Computed values

Mg5S4Te [R3m]
functional: r²SCAN
lattice constant a: 4.114 Å
unit-cell edge length c: 50.44 Å
calculated density: 2.542 g/cm^3
mean nearest-neighbor separation: 2.479 Å

NbPdGa [P-6m2]
functional: r²SCAN
lattice constant a: 4.368 Å
unit-cell edge length c: 2.855 Å
calculated density: 9.470 g/cm^3
mean nearest-neighbor separation: 2.633 Å

tetragonal KN3
functional: r²SCAN
lattice constant a: 6.100 Å
unit-cell edge length c: 7.016 Å
calculated density: 2.064 g/cm^3
mean nearest-neighbor separation: 1.619 Å
shortest N–neighbor distance in the first coordination shell: 1.176 Å
first-shell N bond distance (max.): 1.176 Å
measured: a = 6.094, c = 7.056 Å (KHF2 type, tetragonal, X-ray diffraction), density 2.04 g/cm³ (293 K)

Nb5MoCN5 [P3m1]
functional: r²SCAN
lattice constant a: 2.957 Å
unit-cell edge length c: 17.16 Å
calculated density: 8.210 g/cm^3
mean nearest-neighbor separation: 2.204 Å

Cu2CdSnS2Se2 [C2], -0.75% biaxial strain in the (001) plane
functional: r²SCAN
lattice constant a: 12.42 Å
cell parameter along the b axis: 5.663 Å
unit-cell edge length c: 5.767 Å
calculated density: 5.316 g/cm^3
mean nearest-neighbor separation: 2.375 Å
shortest S–neighbor distance in the first coordination shell: 2.276 Å

SbTe3 [P4/mmm]
functional: GGA-PBEsol
lattice constant a: 4.411 Å
unit-cell edge length c: 6.330 Å
calculated density: 6.803 g/cm^3
mean nearest-neighbor separation: 3.119 Å

ScTiAg4 [P4/mmm]
functional: r²SCAN
lattice constant a: 3.464 Å
unit-cell edge length c: 8.864 Å
calculated density: 8.184 g/cm^3
mean nearest-neighbor separation: 2.854 Å
average bond length from Ti to its 10 closest atoms: 2.856 Å

Rh5Zn [P4/mmm]
functional: r²SCAN
lattice constant a: 2.705 Å
unit-cell edge length c: 11.18 Å
calculated density: 11.77 g/cm^3
mean nearest-neighbor separation: 2.663 Å
shortest Rh–neighbor distance in the first coordination shell: 2.649 Å
first-shell Rh bond distance (max.): 2.705 Å

ordered InP0.75As0.25 [P3m1]
functional: HSE
lattice constant a: 4.202 Å
unit-cell edge length c: 13.79 Å
calculated density: 4.938 g/cm^3
mean nearest-neighbor separation: 2.569 Å
shortest P–neighbor distance in the first coordination shell: 2.560 Å
first-shell P bond distance (max.): 2.566 Å

CuGaSe2 [P-4m2]
functional: HSE
lattice constant a: 3.934 Å
unit-cell edge length c: 5.714 Å
calculated density: 5.468 g/cm^3
mean nearest-neighbor separation: 2.426 Å
measured: CuGaSe2 (chalcopyrite, I-42d): density 5.56 g/cm³

LaSbS2F2 [Pmn21]
functional: r²SCAN
lattice constant a: 3.966 Å
cell parameter along the b axis: 6.963 Å
unit-cell edge length c: 8.654 Å
calculated density: 5.042 g/cm^3
mean nearest-neighbor separation: 2.434 Å
shortest La–neighbor distance in the first coordination shell: 2.371 Å

TiPtSi [F-43m]
functional: r²SCAN
lattice constant a: 5.870 Å
calculated density: 8.899 g/cm^3
mean nearest-neighbor separation: 2.542 Å
shortest Si–neighbor distance in the first coordination shell: 2.542 Å
first-shell Si bond distance (max.): 2.542 Å

ordered Sn0.125Si0.875 [R3], +4.5% biaxial strain in the (0001) plane
functional: r²SCAN
lattice constant a: 10.13 Å
unit-cell edge length c: 5.651 Å
calculated density: 3.125 g/cm^3
mean nearest-neighbor separation: 2.413 Å
shortest Si–neighbor distance in the first coordination shell: 2.348 Å
first-shell Si bond distance (max.): 2.690 Å

ordered PbSe0.25Te0.75 [R-3m]
functional: r²SCAN
lattice constant a: 4.558 Å
unit-cell edge length c: 44.62 Å
calculated density: 8.010 g/cm^3
mean nearest-neighbor separation: 3.205 Å

Ta2O5 [Cmmm]
functional: GGA-PBEsol
lattice constant a: 3.845 Å
cell parameter along the b axis: 13.02 Å
unit-cell edge length c: 3.865 Å
calculated density: 7.585 g/cm^3
mean nearest-neighbor separation: 1.936 Å
shortest Ta–neighbor distance in the first coordination shell: 1.903 Å
measured: Ta2O5 (orthorhombic): density 8.27 g/cm³

Br3F [Cmc2_1], at 4 GPa
functional: HSE06+D3
lattice constant a: 6.438 Å
cell parameter along the b axis: 8.084 Å
unit-cell edge length c: 7.184 Å
calculated density: 4.596 g/cm^3
mean nearest-neighbor separation: 2.114 Å
shortest F–neighbor distance in the first coordination shell: 1.882 Å

ordered Cs0.5Rb0.5Au [P4/mmm]
functional: r²SCAN
lattice constant a: 4.194 Å
unit-cell edge length c: 8.343 Å
calculated density: 6.928 g/cm^3
mean nearest-neighbor separation: 3.586 Å

NaCaLuH6 [P-6], at 5 GPa
functional: HSE
lattice constant a: 5.589 Å
unit-cell edge length c: 3.329 Å
calculated density: 4.501 g/cm^3
mean nearest-neighbor separation: 2.144 Å
shortest Na–neighbor distance in the first coordination shell: 2.151 Å
first-shell Na bond distance (max.): 2.151 Å

MgZn5Te6 [P3m1]
functional: r²SCAN
lattice constant a: 4.347 Å
unit-cell edge length c: 21.57 Å
calculated density: 5.253 g/cm^3
mean nearest-neighbor separation: 2.661 Å

Al3NP2 [P-4m2], +1.5% uniaxial strain along [001]
functional: r²SCAN
lattice constant a: 3.609 Å
unit-cell edge length c: 15.25 Å
calculated density: 2.624 g/cm^3
mean nearest-neighbor separation: 2.167 Å
shortest N–neighbor distance in the first coordination shell: 2.018 Å
first-shell N bond distance (max.): 2.022 Å

SrCd2InSn [Fmm2]
functional: GGA-PBEsol
lattice constant a: 6.581 Å
cell parameter along the b axis: 6.597 Å
unit-cell edge length c: 12.34 Å
calculated density: 6.769 g/cm^3
mean nearest-neighbor separation: 2.967 Å
average bond length from Cd to its 4 closest atoms: 2.879 Å

Sn2PbSi5 [P-42m], -1.5% uniaxial strain along [001]
functional: r²SCAN
lattice constant a: 5.944 Å
unit-cell edge length c: 5.802 Å
calculated density: 4.739 g/cm^3
mean nearest-neighbor separation: 2.481 Å
shortest Sn–neighbor distance in the first coordination shell: 2.590 Å
first-shell Sn bond distance (max.): 2.590 Å

Fe3AlGe2 [Cmmm]
functional: r²SCAN
lattice constant a: 4.998 Å
cell parameter along the b axis: 8.651 Å
unit-cell edge length c: 4.046 Å
calculated density: 6.451 g/cm^3
mean nearest-neighbor separation: 2.486 Å
average bond length from Al to its 6 closest atoms: 2.498 Å

YAg2Ga2 [Fmmm]
functional: r²SCAN
lattice constant a: 6.034 Å
cell parameter along the b axis: 6.030 Å
unit-cell edge length c: 10.75 Å
calculated density: 7.543 g/cm^3
mean nearest-neighbor separation: 2.647 Å
average bond length from Ga to its 5 closest atoms: 2.560 Å